{"formula": "zinc-blende indium phosphide", "case": "indium-site vanadium, 1×10^20 uncharged defects per cm³, each with 2 unpaired electrons", "xc": "PBEsol (partly with r²SCAN force constants) + T-matrix and Boltzmann transport", "remark": "the same calculation in r2SCAN missed its lab check; leaves out scattering by the defect's spin or reorientation", "phonon thermal conductivity k_ph at 300 K for a Casimir length of 20 nm [W/(m K)]": 3.61, "phonon thermal conductivity k_ph at 300 K for a Casimir length of 100 nm [W/(m K)]": 7.88, "phonon thermal conductivity k_ph at 300 K for a Casimir length of 1000 nm [W/(m K)]": 16.4}